Calculated properties

La4NiRu2Si (space group No. 6) was studied in r2SCAN+rVV10, where its formation enthalpy equals -0.38 eV per atom. CuInNiSnZr2 (space group No. 160) was studied in DFT-LDA, where its B_0 equals 132 GPa. Substitutional Be on the Al site in Al25N27Y2 (space group No. 44) was studied in the study of a defect (r2SCAN, against HSE06's band edges), where its dopant E_form (mid-gap Fermi level) equals 1.41 eV. Within r2SCAN meta-GGA, MgSc2HfTe6 (space group C2/m) is found to have an optical dielectric constant calculated with r2SCAN of 10.67. GaN(10-10) surface (space group No. 148) was studied in r2SCAN meta-GGA, where its surface energy equals 1.19 J/m2. Ti2GeSi3 (space group Pmmn) was studied in r2SCAN meta-GGA, where its modulus of rigidity equals 105 GPa and its elastic modulus equals 247 GPa. Within r2SCAN meta-GGA, Al2NbZn (space group No. 123) is found to have a formation enthalpy of -0.34 eV per atom. Within G0W0 with spin-orbit coupling, BeHg3S4 (space group No. 121) is found to have a calculated band gap of 1.44 eV. SeZr2(100) surface (space group No. 58) was studied in r2SCAN meta-GGA, where its work function φ equals 3.83 eV. AuGaO5Y2 (space group No. 157) was studied in r2SCAN meta-GGA, where its formation enthalpy equals -2.74 eV per atom. Mo2N(10-10) surface (space group No. 194) was studied in r2SCAN meta-GGA, where its surface energy equals 2.68 J/m2. OsRaSc2 (space group No. 129) was studied in r2SCAN meta-GGA, where its surface energy of the most stable facet and termination equals 0.28 J/m2.